DFT results

Compound; Space group; Case; Method; Remark; Result
Ca3PdCu(010) slab; P21/m; 4.2 Å film; r²SCAN+SOC; doubtful: it includes the strain energy of another functional's geometry; surface energy γ 0.65 J/m²
KAuC2; P4/mmm; neutral Au vacancy, 32-atom cell; PBEsol; -; "average outward breathing displacement of the defect's nearest neighbours -0.015 Å; displacement d_max of the most displaced host atom 0.117 Å"
Cs2MgZnAg2S4; C222; -; MACE-MPA-0+D3(BJ) (machine-learned potential); -; "polycrystalline transverse sound velocity 1.596 km/s; Debye temperature (elastic) 177.8 K"
thortveitite-type indium pyrosilicate; -; In-site Au, 1 in 6; r2SCAN; -; computed E_gap (HOMO-LUMO) 1.321 eV
Mg3Zn5S5Se3; Pm; Se-site As (site 3 of 3), 1 in 6; LDA; doubtful: the moment doesn't fit the electron count, so bands are partly filled on this k-mesh; "net spin magnetisation per cell 0.556 μB; largest atomic spin magnetic moment 0.274 μB"
WAs(110) slab; I41md; 7.1 Å film; r²SCAN+rVV10; -; density of states within about 0.2 eV of the Fermi energy 0.504 states/eV per atom
Au2Ga5(001) slab; C2/c; 9.8 Å film; HSE06; doubtful: it includes the strain energy of another functional's geometry; surface energy γ 0.53 J/m²
PdAl2; Fm-3m; Al-site Li, 1 in 32; PBEsol; doubtful; substitution energy 0.87 eV